Simulation summary

rev-vdW-DF2 gives an interstitial F atom in the subsurface layers of the Al/Ni-terminated NiAl(110) slab (F adlayer at 5.7 at./nm² (4 at./cell), most weakly held atom buried at its energetically preferred site 2.15–4.3 Å down, rest of the layer still on the surface) (remark: metastable, as a structure with a displaced host atom lies over 1 eV lower) a ν_min(F) (lowest of 3 modes, fixed host) of 155 cm-1, a ν_mid(F) (middle of 3 modes, fixed host) of 355 cm-1 and a frequency ν of the stiffest of the three localized F modes with the host held fixed of 357 cm-1.